{"formula": "CdSe0.5625S0.4375/Ga0.875In0.125Sb heterojunction, strained to InAs (110)", "xc": "HSE06+SOC", "hole barrier from the first layer into the second [eV]": -1.71, "theoretical first layer's gap [eV]": 1.55, "theoretical second layer's gap [eV]": 0.487}
{"formula": "Al0.5Ga0.5N/AlN on AlN(0001)", "xc": "HSE06+SOC", "remark": "this method failed a lab check: barrier for holes", "hole barrier from the first layer into the second [eV]": 0.451}